DFT results

At the HSE06 on r²SCAN+rVV10 geometries level, wurtzite AlN co-doped with Mg (16.7% of cation sites) and Ti (16.7% of cation sites) ((0001) film biaxially strained by +1%, one Al₃₂Mg₈Ti₈N₄₈ SQS, P reversal in 48 f.u., lowest path found, path unconstrained) (remark: not checked against measurements) shows a switching barrier of 61.5 meV per formula unit.

According to PBEsol, polar orthorhombic HfO₂ (space group Pca2_1) with 6.25% of the cations replaced by Sr and 6.25% by W (unstressed, one Hf₂₈Sr₂W₂O₆₄ SQS, uniform polarization inversion, polar → tetragonal → reversed polar) (remark: not checked against measurements) has a switching barrier of 34.3 meV per formula unit, an energy of the reversed state relative to the start, with the dopants left in place of -11.8 meV per formula unit and a spontaneous polarization (half the charge switched along c) of 52.0 μC/cm².

According to HSE06 on r²SCAN+rVV10 geometries, polar orthorhombic (Pca21) HfO₂ with Gd on 6.25% of the cation sites and compensating vacancies on 1.56% of the O sites (biaxially strained (0%) (111) film, single Hf₃₀Gd₂O₆₃ SQS, coherent polarization reversal by exchange of the polar and nonpolar spacer layers) (remark: not checked against measurements) has a switching barrier of 61.7 meV per formula unit.

At the HSE06 on r²SCAN+rVV10 geometries level, polar orthorhombic (Pca21) HfO2 with Y on 3.12% of the cation sites and P on 3.12% of the cation sites (stress-free, one quasi-random Hf30YPO64 cell, uniform polarization reversal through the tetragonal structure) (remark: not checked against measurements; probably an upper bound) shows a switching barrier of 27.6 meV per formula unit.